(100) tetragonal ScIn2AlN4 surface (I-4, #82), t_film = 4.8 Å | HSE06 hybrid DFT | conduction band minimum below the vacuum level 3.4 eV
monoclinic K2SrCd2O4 (C2/m, #12) | GGA-PBEsol | electron effective mass m* 0.43 m_0
NbGa (I41/amd), (001) surface, 19.7 Å film | HSE06 hybrid DFT | DOS within ~0.2 eV of EF 0.436 states/eV per atom
(010) monoclinic Y3Au4Ga2 surface (C2/m, #12), t_film = 9.0 Å | HSE06 hybrid DFT (remark: doubtful: it includes the strain energy of another functional's geometry) | surface energy per unit area 1.4 J/m2
tetragonal InGa5As6 (P-4m2, #115), neutral gallium vacancy (V_Ga) (site 3 of 3), 24-atom supercell, referenced to the pure elements | rev-vdW-DF2 (remark: doubtful: it includes the strain energy of another functional's geometry) | formation energy 2.5 eV
wurtz-stannite MgCu2SiS4, nickel on the silicon site (Ni_Si), 1 of 4 replaced | r²SCAN+rVV10 | net spin magnetization integrated over the cell 2.098 Bohr magnetons | maximum local spin moment 1.278 Bohr magnetons
hexagonal W2MoS4Se2 (P-6m2, #187), bismuth on the molybdenum site (Bi_Mo), 1 of 4 replaced | r²SCAN+D3(BJ) | substitutional energy 6.5 eV
Ge₄Ir (P3₁21, No. 152), bismuth-on-iridium substitution, 1/6 substitution | vdW-DF3-opt1 | DOS within ~0.4 eV of EF 0.309 states/eV per atom
triclinic Pb4Sn3Te7 (P-1, #2), neutral tin vacancy (V_Sn) (site 1 of 2), 28-atom supercell, referenced to the pure elements | GGA-PBEsol | formation energy 1.2 eV
Pt2Ni3Al5 (P4/mmm) | optPBE-vdW (remark: doubtful: it includes the strain energy of another functional's geometry) | ΔHf -0.8 eV atom⁻¹
(11-20) rhombohedral KPrTe2 surface (R-3m, #166), t_film = 4.6 Å | GGA-PBEsol | net magnetization 0.5 μB/atom
trigonal ordered ZnS0.25Se0.75 (P3m1, #156), neutral copper interstitial defect (Cu_i), supercell of 32 atoms | r2SCAN meta-GGA (remark: doubtful: the moment doesn't fit the electron count, so bands are partly filled on this k-mesh) | net spin magnetization integrated over the cell 0.667 Bohr magnetons | maximum local spin moment 0.127 Bohr magnetons
(11-20) trigonal TaCrGaC surface (P-3m1, #164), t_film = 4.5 Å | PBEsol+DMFT | calculated band gap 0.0 eV
(010) orthorhombic PuNiC2 surface (Amm2, #38), t_film = 4.5 Å | HSE06 hybrid DFT (remark: doubtful: it includes the strain energy of another functional's geometry) | surface energy per unit area 1.9 J/m2
AgInTe2 (Pna21), (010) surface, 13.6 Å film | HSE06 hybrid DFT | calculated lowest direct band-gap energy E_dir 1.638 eV [lab value: bulk AgInTe2 (I-42d): smallest direct gap 1.12 eV (300 K, absorption)]
tetragonal AgAlSiS4 (I-4, #82), gallium on the aluminum site (Ga_Al), 1 of 5 replaced | GGA-PBEsol | substitutional energy 0.9 eV
Ti5Ru4Pd (P4/mmm), (110) surface, 8.7 Å film | r2SCAN meta-GGA | work function Φ 4.5 eV
Sc2Cu3 (I4/mmm) | MACE-MPA-0 (machine-learned potential) | bulk elastic modulus 92 GPa
1T-niobium ditelluride | HSE06+D3(BJ) | DOS within ~0.4 eV of EF 0.473 states/eV per atom
(010) monoclinic Ga4N3As surface (Cm, #8), t_film = 6.7 Å | HSEsol | ionization potential 5.8 eV
(110) orthorhombic V2AuS4 surface (Imm2, #44), t_film = 9.2 Å | rMS-RPBEl | work function Φ 4.6 eV
(11-20) trigonal SrRuAlO6 surface (P312, #149), t_film = 5.0 Å | HSEsol | net magnetization 0.1 μB/atom
orthorhombic NbRh (Pmma, #51), platinum on the rhodium site (Pt_Rh) (site 2 of 2), 1 of 12 replaced | GGA-PBEsol | substitutional energy -0.6 eV
(110) tetragonal ordered PdIn0.5Ga0.5 surface (P4/mmm, #123), t_film = 10.9 Å | HSE06 hybrid DFT (remark: doubtful: it includes the strain energy of another functional's geometry) | surface energy per unit area 0.9 J/m2